Compound & Symmetry & Case & Method & Result \\
\hline
Li2BaCd2Ge2 & R-3m & Pb substituting for Ge, 1 in 8 & DFT (r2SCAN) & DOS near E$_F$ (about ±0.4 eV) 0.222 states/eV per atom \\
L12 FeNi$_3$ & Pm$\bar{3}$m & palladium dopant on a nickel site (Pd$_{\mathrm{Ni}}$), 1 in 24 & DFT (r2SCAN) & DOS near E$_F$ (about ±0.4 eV) 0.610 states/eV per atom; spin polarisation in the vicinity of the Fermi level -57.33 %; net spin magnetisation per cell 42.05 μB; largest on-site spin moment 3.241 μB \\
RhCu8 & I4/mmm & - & DFT (r2SCAN) & DOS near E$_F$ (about ±0.4 eV) 0.443 states/eV per atom \\
BiAg$_4$Sb & F$\bar{4}$3m & neutral nitrogen interstitial defect (N$_{\mathrm{i}}$), 24-atom cell & DFT (LDA) & DOS near E$_F$ (about ±0.4 eV) 0.345 states/eV per atom \\
SnAg$_2$CaGe & Cmcm & - & PBEsol+D3(BJ) & DOS near E$_F$ (about ±0.4 eV) 0.351 states/eV per atom \\
Ba2Ag4SnGe3 & P-4m2 & neutral Ge vacancy (5-fold site), 30-atom cell & DFT (PBEsol) & DOS near E$_F$ (about ±0.4 eV) 0.457 states/eV per atom \\
Al4Hf2NbC6 & R-3m & - & hybrid DFT (HSE06) & DOS near E$_F$ (about ±0.4 eV) 0.139 states/eV per atom \\
MoNbTaP$_3$ & P3m1 & - & DFT (LDA) & DOS near E$_F$ (about ±0.4 eV) 0.367 states/eV per atom \\
ZnPdNiLa$_2$ & Cm & - & DFT (r2SCAN) & DOS near E$_F$ (about ±0.4 eV) 0.745 states/eV per atom; isotropic shear modulus μ (Hill approximation) 20.34 GPa; VRH Young's modulus 56.10 GPa; mixing energy relative to La$_2$Ni$_2$Zn and La$_2$Pd$_2$Zn in the Immm structure 6.457 meV per atom; isotropic Poisson ratio (VRH) 0.379; polycrystalline P-wave velocity 3.660 km s⁻¹ \\
RhY$_3$Si$_3$ & P$\bar{1}$ & - & DFT (PBEsol) & DOS near E$_F$ (about ±0.4 eV) 0.595 states/eV per atom \\
C15 V$_2$Ta & - & zinc dopant on a vanadium site (Zn$_{\mathrm{V}}$), 1 in 16 & r2SCAN+SOC & DOS near E$_F$ (about ±0.4 eV) 0.896 states/eV per atom \\
CrTi$_2$Zr$_2$N$_5$ & I4/mmm & neutral vacancy on the zirconium sublattice (V$_{\mathrm{Zr}}$), 50-atom cell & hybrid DFT (HSE06) & DOS near E$_F$ (about ±0.4 eV) 0.227 states/eV per atom; spin polarisation in the vicinity of the Fermi level -7.43 %; net spin magnetisation per cell 14.5 μB; largest on-site spin moment 2.805 μB \\
Sr3Ta2TiO9 & P-3m1 & neutral Sr vacancy (site 1 of 2), 45-atom cell & r2SCAN+SOC & DOS near E$_F$ (about ±0.4 eV) 0.211 states/eV per atom \\
AuLaSi & P6$_3$mc & neutral vacancy on the lanthanum sublattice (V$_{\mathrm{La}}$), 24-atom cell & DFT (PBEsol) & DOS near E$_F$ (about ±0.4 eV) 0.645 states/eV per atom \\
WTaZr$_2$C$_4$ & P2/m & - & mBEEF & DOS near E$_F$ (about ±0.4 eV) 0.291 states/eV per atom \\
Sn2TaSe6 & R-3 & - & SCAN+rVV10 & DOS near E$_F$ (about ±0.4 eV) 0.273 states/eV per atom \\